CHOH* → HCO* + H* on the Mo/N-terminated β-Mo2N(001) surface | harmonic transition-state theory on r2SCAN+rVV10//rev-vdW-DF2 (remark: the same calculation in rev-vdW-DF2 missed its lab check on barriers) | log10 of the backward rate constant in s⁻¹ (300 °C, per site at unit coverages) -2.8
loss of one H atom from adsorbed NH3 to the Mo(110) surface, leaving NH2* and H*, at a NH precoverage of 7.1 per nm², A = 1.12 nm² | harmonic transition-state theory on optB88-vdW//rev-vdW-DF2 (remark: the same calculation in rev-vdW-DF2 missed its lab check on clean surfaces' barriers; the layer has a lower arrangement that the search missed; counts from the reactant's rearranged layer; the search may have missed a lower arrangement of the layer) | log10 of the backward rate constant in s⁻¹ (300 °C, per site at unit coverages) 0.4